We ran r2SCAN+rVV10 on a (2 0 1) slab of yttrium germanide (Y$_2$Ge) in Pnma and found that its surface energy per unit area is 1.22 J/m².
When the (100) surface of SrRhCd in P21/c is calculated with r2SCAN, the surface energy per unit area is 0.75 J/m².
We ran r2SCAN on the (111) surface of ThAl4Si2 in Cmmm and found that its surface energy per unit area is 1.02 J/m².
When a (20$\bar{2}$5) slab of rubidium tungsten oxide (RbW$_2$O$_6$) in R3m is calculated with r2SCAN (remark: perhaps lowered by a distortion), the surface energy per unit area is 0.66 J/m².
We ran r2SCAN on a (1 1 0) slab of elpasolite K$_2$NaInF$_6$ (remark: perhaps lowered by a distortion) and found that its surface energy per unit area is 0.44 J/m².
We ran r2SCAN+rVV10 on the (001) surface of PbS3 in P21/m and found that its surface energy per unit area is 0.18 J/m².
We ran r2SCAN on a (1 1 0) slab of cubic Hf$_3$N$_4$ and found that its surface energy per unit area is 2.37 J/m².
We ran r2SCAN+rVV10 on a (1 0 0) slab of ordered Cd$_{0.5}$Zn$_{0.5}$Sb in P2$_1$2$_1$2$_1$ and found that its surface energy per unit area is 0.52 J/m².
We ran r2SCAN on a (11$\bar{2}$1) slab of ThRhGa intermetallic in P$\bar{6}$2m and found that its surface energy per unit area is 1.32 J/m².
When a (1 0 0) slab of scandium indium sulfide (ScInS$_3$) in Fddd is calculated with r2SCAN, the surface energy per unit area is 0.40 J/m².
When a (1 1 0) slab of Sc$_5$Ag$_3$ intermetallic in P4/mmm is calculated with r2SCAN, the surface energy per unit area is 1.23 J/m².
When a (0 0 1) slab of Ba$_{10}$Sb$_4$O$_3$ in I4/mmm is calculated with r2SCAN, the surface energy per unit area is 0.31 J/m².